DFT results

* Si3N4(0001) (β phase, NH2: 6.0 nm⁻², NH: 6.0 nm⁻²), Co atom (in C2CoNO3; bonded to N and 2 C, and to N of the surface) of the adsorbed product of the step Co(CO)3(NO) → Co(CO)2(NO)* + CO, at a coverage of 0.67/nm²: r²SCAN on r²SCAN+rVV10 geometries (remark: the product may have lower forms) ground-state QTAIM charge of Co 0.71 e
* pre-reactive complex for the protonolysis reaction Sc(NH2)Cl2 + NH3 → Sc(NH2)2Cl + HCl in the gas phase, multiplicity: singlet: PBE0-D3(BJ)//ωB97X-D3(BJ) (remark: not checked against measurements) relative enthalpy ΔH at 298 K (isolated reactants taken as zero) -133.3 kJ/mol